At the PBEsol on r2SCAN geometries level, an added Ni atom in a-Al$_{2}$O$_{3}$ (averaged over the lowest-energy site in each cell) (remark: not checked against measurements; a learned potential made the glass; this method may prefer other sites) shows a transition level above valence band (+2/+1) of 1.37 eV.
At the r²SCAN level, a N$_\text{i}$ center in 4H-SiC (P6$_{3}$mc) (total magnetization (μB): 1 for q = 0, 0 for q = -1, metastable minimum for q = -1) (remark: this method missed its lab check) shows a transition level above valence band (0/-1) of 2.02 eV and a transition level below conduction band (0/-1) of 0.58 eV.